Calculated properties

At the RPBE//r²SCAN+rVV10 level, the ligand transfer F* + Zn(C2H5)2 → C2H5* + ZnF(C2H5), which hands C2H5 to a top Al atom (originally bonded to 4 F and 2 O) on a-AlOF (A = 1.39 nm² per surface cell) (remark: not checked against measurements; one site of one small amorphous model; the ligand ends on another atom; the starting site has a lower form) shows an energy of the separated products relative to the separated reactants of 1.33 eV and an energy to desorb the gaseous product of -0.30 eV.

According to rev-vdW-DF2, the reaction AlH(CH3)2F* → AlH(CH3)F* + CH3* on Al/Ru-terminated RuAl(110) (remark: this method puts whole depositions too far uphill) has a reaction energy with each species adsorbed separately of -0.92 eV.